Q: What does ωB97M-V//r2SCAN+rVV10 with a CCSD(T) cluster correction give for the reaction O-H* + SiH3(NSi2H6) → O-SiH3* + disilazane (first ligand exchange) on a-SiO2 surface, OH coverage 4.1 nm⁻² (1.45 nm² simulation cell) (remark: r2SCAN+rVV10 missed its lab check on barriers; one patch of a glass that a learned potential made)?
A: The transition-state energy relative to the adsorbed state is 0.74 eV, the ETS − E(separated reactants) is 0.03 eV, the Eb,rev referenced to the adsorbed products is 1.11 eV and the overall energy barrier including desorption (largest rise from any state to a later one) is 0.74 eV.

Task: estimate the rev-vdW-DF2//r2SCAN+rVV10 result for the reaction H* + H* → H2(g) (recombinative desorption) at the two atoms of the upper terrace's last dimer (Si-H and Si-H) on otherwise clean silicon (001) surface with (2×1) terraces separated by rebonded SB steps (4.73 nm² simulation cell) (remark: r2SCAN+rVV10 missed its lab check on barriers; the steps were kept buckled, though a level form with spins is lower in some methods).
Answer: activation energy 2.26 eV and Eb,rev referenced to the adsorbed products 0.59 eV

Task: estimate the RPBE//r2SCAN+rVV10 result for the etch step Br2(g) → Br (on 1 Hf) + Br (on 2 Hf and 1 O) (Br2 breaking its Br-Br bond) on clean amorphous HfO2 surface (in-plane supercell area: 1.19 nm2) (remark: not checked against measurements; a lower path may exist; one patch of a glass that a learned potential made).
Answer: ETS − EIS 0.27 eV, ETS − E_separated reactants 0.29 eV, backward reaction barrier 0.13 eV and effective barrier, defined as the largest rise from any state to a later state 0.29 eV

Task: estimate the r2SCAN+rVV10 result for the etch step (*N)2(*NH)Sn(NH2) + HF(g) + H2O(g) → (*N)2(*NH)SnF + H2O(g) + NH3(g) (HF replacing NH2, with H2O as the proton's relay; Sn in place of the reacting Si atom) on β-Si3N4(0001) with surface group densities of 6.0 nm⁻² for NH2 and 6.0 nm⁻² for NH (lateral cell size: 1.50 nm²) (remark: this method missed its lab check on barriers).
Answer: activation barrier (from an intermediate) 0.34 eV, energy of the transition state with respect to the infinitely separated reactants -1.15 eV, reverse barrier from an intermediate 0.63 eV and overall energy barrier (largest increase from any state to a subsequent one, including desorption) 1.10 eV

Task: estimate the RPBE//r2SCAN+rVV10 result for the reaction SiH4(g) → SiH3* + H* (dissociative adsorption; SiH3 goes to the Ge atom and H to the Si atom) at the two atoms of one dimer (bare Si and bare Ge) on H/Si(001)-(2×1), H-covered everywhere but the reaction site (2.36 nm² simulation cell) (remark: r2SCAN+rVV10 missed its lab check on barriers).
Answer: transition-state energy relative to the adsorbed state 0.37 eV, ETS − E(separated reactants) 0.42 eV, backward reaction barrier 1.90 eV and energetic span of the reaction path (largest rise from any state to a later one) 0.42 eV

Task: estimate the r2SCAN+rVV10 result for the etch step *Al + *OH + HF(g) → *Al-F + H2O(g) (HF turning OH into H2O) on hydroxylated α-Al2O3(0001), with 5.1 terminal OH and 5.1 bridging OH per nm² (in-plane supercell area: 1.37 nm2) (remark: not checked against measurements).
Answer: ΔE‡ relative to the adsorbed state 0.19 eV, ETS − E_separated reactants -0.73 eV, reverse barrier height referenced to the adsorbed products 0.77 eV and overall barrier including desorption (largest rise from any state to a later one) 0.97 eV